Computed values

According to HSE06, Mg on Al's site next to Y on Al's site in α-Al2O3 (space group R-3c) (charge +1, spin 1, about C1 symmetry, nucleus: O with 3 Al at 1.88 to 2.13 Å, with the most spin) has a ¹⁷O Fermi contact term of -25.6 MHz, an axial component of the ¹⁷O hyperfine tensor, (A∥ − A_iso)/2 of -57.0 MHz, a ¹⁷O nuclear quadrupole coupling e²Qq/h of -12.2 MHz, an electric field gradient asymmetry parameter of 0.25, a spin-up minus spin-down electron count in the atom's Voronoi cell of 0.735 electrons and a spin-up minus spin-down s occupation in the atom's PAW sphere of 0.012 electrons.

According to PBEsol on HSE06 geometries, La on Hf's site next to Si on Hf's site in monoclinic HfO2 (space group P21/c) (charge 0, spin 1/2, about C1 symmetry, nucleus: O with 1 Si at 1.74 Å, 1 Hf at 2.26 Å and 1 La at 2.60 Å, 2.1 Å from the atom with the most spin) (remark: a lower, rearranged state exists) has a ¹⁷O Fermi contact term of -53.2 MHz, an axial component of the ¹⁷O hyperfine tensor, (A∥ − A_iso)/2 of -63.0 MHz, a ¹⁷O nuclear quadrupole coupling e²Qq/h of 6.62 MHz and a spin-up minus spin-down electron count in the atom's Voronoi cell of 0.395 electrons.